cubic RhHfLiGe (F-43m)
functional: DFT (PBEsol)
shear modulus (Hill average): 71.50 GPa
Young's modulus (Hill average): 185.5 GPa
elastic constant C11: 207.5 GPa
elastic constant C12: 125.2 GPa
elastic constant C44: 103.5 GPa

ScYN2 (P-3m1)
functional: PET-OMAD-S (machine-learned potential)
shear modulus (Hill average): 137.9 GPa
Young's modulus (Hill average): 329.2 GPa
elastic constant C11: 357.7 GPa
elastic constant C12: 91.83 GPa
elastic constant C13: 86.56 GPa
elastic constant C33: 367.6 GPa

trigonal Al3Ga2InP6 (P3m1)
functional: PET-OMAD-S (machine-learned potential)
shear modulus (Hill average): 38.95 GPa
Young's modulus (Hill average): 100.1 GPa
elastic constant C11: 132.6 GPa
elastic constant C12: 56.22 GPa
elastic constant C13: 40.69 GPa
elastic constant C33: 158.7 GPa

monoclinic LuYO4 (C2/m)
functional: MACE-MPA-0 (machine-learned potential)
shear modulus (Hill average): 58.60 GPa
Young's modulus (Hill average): 156.6 GPa
highest zone-centre vibration of the computed cell: 889.7 cm⁻¹
energy of mixing from YO2 and LuO2 in the C2/m structure: 4.216 meV/atom
Poisson's ratio (Hill average): 0.336
longitudinal speed of sound in a polycrystal: 5.769 km/s